Simulation summary

[r2SCAN meta-GGA] chalcopyrite CuInS2 [I-42d], +3% biaxial strain in the (001) plane, other dimensions held: strain energy per atom = 17.32 meV atom⁻¹, mean biaxial stress (tension positive) = 4.068 GPa
[EAM (force field)] orthorhombic Pd1 Pt5 [Cmmm], +4.5% shear strain between [001] and [100]: strain energy per atom = 7.592 meV atom⁻¹, shearing stress = 3.566 GPa
[mBEEF] monoclinic Al2 As1 Ga1 In1 Sb3 [Cm]: E_f = -0.30 eV/atom
[HLE16] tetragonal Au2 Se4 Si1 Zn1 [I-4]: electron band mass = 0.12 m0
[r2SCAN meta-GGA] trigonal C6 Si2 V1 W3 [P3m1], at 5 GPa (remark: without LO-TO splitting): highest optical phonon frequency at Γ = 796 cm⁻¹
[r²SCAN+rVV10] CaCdZnTe2Se [C2]: hole effective mass m_h* harmonically averaged over directions = 1.107 m0
[AM05] NbWNiAl3 [R3m]: V/N = 14.0 Å³ per atom
[PET-MAD-S 1.6 (machine-learned potential)] hR24-WB3: E_f = -0.33 eV/atom
[r2SCAN meta-GGA] orthorhombic As2 Ba1 Cd1 Sr1 [Cmc21], on the lattice of BaSrMgAs2: calculated band gap = 0.97 eV
[DFT-LDA] tetragonal Al6 Co1 Ru5 [P4/mmm] (remark: doubtful: it includes the strain energy of another functional's geometry): E_f = -0.62 eV/atom
[r2SCAN meta-GGA] AuCoO2 [R-3m]: elastic modulus C33 = 465.8 GPa, elastic modulus C44 = 39.27 GPa, polycrystalline Poisson's ratio ν (Hill average) = 0.344, longitudinal acoustic velocity (polycrystalline average) = 5.371 km/s, speed of sound (shear waves, polycrystal) = 2.617 km/s, Debye temperature (elastic) = 393.8 K
[GGA-PBEsol] rhombohedral Au1 Cr1 O2 [R-3m] (remark: not the ground state): V/N = 11.8 Å³ per atom